{"compound": "Fe2Pd9Ag", "space_group": "P4/mmm", "method": "DFT (r2SCAN)", "formation energy [eV per atom]": -0.1}